Compound  Symmetry  Case  Method  Remark  Magnetic moment [μB per atom]
MnFe7  Cmmm  -  HSE12s  -  2.97
Co5Pt6Cu  -  (010)-oriented film, thickness ≈ 11 Å, indexed as {110} in the underlying tetragonal cell, Ir substituted for the outermost Co  DFT-PBEsol  -  0.59
BaSrCrO4(010) slab  P21/m  t_film = 8.7 Å  DFT-HSE06  -  0.29
WCo(11-20) slab  R-3m  t_film = 6.7 Å  DFT-PBEsol  -  0.35
Ru3Ir2Co  P-3m1  (10-10) surface, 6.9 Å film  BEEF-vdW  -  0.31
HfZrVSe6  R3  -  HSE12s  -  0.19
Co2PtNi2Al5  -  (101)-oriented film, film thickness ~8 Å, plane indexed on the ordered lattice, Si replacing the outermost Al atoms  DFT-HSE06  -  0.36
protactinium(IV) chloride (PaCl4)  I41/amd  (001) slab, t_film = 9.4 Å  DFT-PBEsol  -  0.20
RuIr2Co2  P-3m1  -  DFT-r2SCAN  -  0.76
K2MnI5(100) slab  I4mm  t_film = 8.3 Å  vdW-DF  -  0.50
Pt3Ni5  R3m  -  DFT-PBEsol  -  0.53
Mn3N(11-20) slab  P-6m2  t_film = 3.8 Å  DFT-r2SCAN  doubtful  1.33
Rb2MnI6(111) slab  Fm-3m  t_film = 6.4 Å  HISS  -  0.33
Eu2O2S  P-3m1  (11-20) surface, 3.8 Å film  DFT-PBEsol  -  2.40
Rb2ReBr6  Fm-3m  -  HISS  not the ground state  0.33
LaYCo2(010) slab  Amm2  t_film = 4.0 Å  DFT-PBEsol  -  0.24
Fe3Pd4Co  I4/mmm  -  HISS  doubtful: the run may have ended in a false, metastable or unconverged electronic or spin state  1.68
CmPd3  Pm-3m  (111) surface, 9.4 Å film  DFT-r2SCAN  not the ground state  1.77
TiAg2Al  -  (110) film, about 8 Å thick  DFT (LDA)  -  0.19
PrAgSb2  P4/nmm  -  MS-PBEl  -  0.52
FePt5Zn4(110) slab  P4/mmm  t_film = 7.9 Å  DFT-r2SCAN  -  0.37
Co2PtNi8(001) slab  C2/m  t_film = 5.4 Å  vdW-DF-C09  -  0.87
AuCoO2  R-3m  (11-20) surface, 7.2 Å film  DFT-r2SCAN  -  0.40
CoTi2S4(100) slab  C2/m  t_film = 5.5 Å  DFT-HSE06  -  0.43
RhNiCu2(010) slab  C2/m  t_film = 6.4 Å  DFT-PBEsol  -  0.26
VPd2NiGe2(001) slab  P-4m2  t_film = 19.9 Å  optB88-vdW  -  0.36
rutile vanadium(IV) oxide(110) slab  P42/mnm  t_film = 12.8 Å  DFT-PBEsol  -  0.33
Mg4NiO5  C2/m  -  PBEsol+SOC  -  0.20
MnRh2Ga(110) slab  Fm-3m  t_film = 6.3 Å  r2SCAN+rVV10  -  1.14
CoRe2O8  P-3m1  atomically thin sheet, 1-layer-thick film  r2SCAN+rVV10  -  0.27
Hf3MnPd2  P4mm  -  DFT-PBEsol  -  0.51
Mn2Te3  P63/mcm  -  HLE17  -  1.51